With DFT-r2SCAN, we obtain for a neutral Fe vacancy (14-fold site) in TiTa2Fe3 (P4/mmm) (24-atom cell) (remark: doubtful) a density of states within about 0.4 eV of the Fermi level of 0.691 states/eV per atom, a spin polarisation near the Fermi level of 34.63 %, a net spin moment of the cell of 6.783 μB and a largest spin moment on one atom of 1.568 μB.

With DFT-r2SCAN, we obtain for substitutional carbon on the nitrogen site (site 5 of 7) in Hf4N7Ti3 (R3m) (dopant: C, 4.76%) a density of states within about 0.4 eV of the Fermi level of 0.339 states/eV per atom.

With HISS, we obtain for the neutral antimony vacancy in a sheet of Cu2Sb2Se5 (36-atom supercell) a density of states within about 0.4 eV of the Fermi level of 0.309 states/eV per atom.

Calculations on C4Hf2TaV (R-3m) with AM05 yield a density of states within about 0.4 eV of the Fermi level of 0.339 states/eV per atom.

Calculations on substitutional antimony on the silicon site (site 1 of 2) in AgCaLaSi3 (Fmmm) (1-in-12 replacement) with DFT-HSE06 yield a density of states within about 0.4 eV of the Fermi level of 0.312 states/eV per atom.

Calculations on Cu8Ge2La4PSb5 (I-42m) with DFT-r2SCAN yield a density of states within about 0.4 eV of the Fermi level of 0.208 states/eV per atom and an energy of mixing from La2Cu4GeSb3 and La2Cu4GeP3 in the P-4m2 structure of -2.625 meV/atom.

With mBEEF, we obtain for substitutional iron on the vanadium site (next to 2 Al, 6 Cr and 6 V) in AlCr5V6 (Immm) (dopant: Fe, 8.33%) a density of states within about 0.4 eV of the Fermi level of 0.775 states/eV per atom.

With DFT-HSE06, we obtain for substitutional palladium on the nickel site in BCo2Ni (C2) (1-in-8 replacement) a density of states within about 0.4 eV of the Fermi level of 0.235 states/eV per atom, a spin polarisation near the Fermi level of -12.28 %, a net spin moment of the cell of 31.51 μB and a largest spin moment on one atom of 2.123 μB.